Computed values

VWB4 (Pmma), (2,2) superlattice by HSE06 hybrid DFT → theoretical bandgap 0.00 eV
Nb2Al3Pt3 (Pmmm), (1,1) superlattice by DFT (PBEsol) → density of states within about 0.4 eV of the Fermi energy 0.712 states/eV per atom
Zr3Cd (Pm-3n) by DFT (PBEsol) → formation energy per atom -0.13 eV/atom
CeSeCl (P4/nmm) by DFT (PBEsol) → formation energy per atom -1.97 eV/atom
BaGaBi (P3m1) by r2SCAN meta-GGA → V/N 34.0 Å³/atom
TiPt4 (R-3m) by HISS → density of states within about 0.4 eV of the Fermi energy 0.688 states/eV per atom
Co4Pt2Cu3Ni3 (Pmm2), (1,1) superlattice by DFT (PBEsol) → theoretical density 11.87 g/cc, average nearest-neighbour interatomic distance 2.456 Å, a-axis length 2.584 Å, unit cell dimension b 4.122 Å, unit cell dimension c 13.04 Å, average distance between Ni and its 12 nearest neighbours 2.534 Å
V6GaIr (F4132), (2,2) superlattice by r2SCAN meta-GGA → density of states within about 0.4 eV of the Fermi energy 0.978 states/eV per atom